First-principles data

We ran PBE on ZnTe [F-43m] (+1% biaxial strain in the (001) plane) (remark: doubtful) and found that its static εr is 12. When unstrained ZnTe (sphalerite, F-43m) is measured, the static permittivity is 9.67. We ran PBEsol on La2CaSe4 [I-42d, tetragonal] and found that its static εr is 20. We ran PBE+D2 on antifluorite Rb2S [Fm-3m] and found that its static εr is 5. We ran LDA on YNaAsBr [R3m, rhombohedral] ((0001)-plane biaxial strain: +2%) and found that its static εr is 15.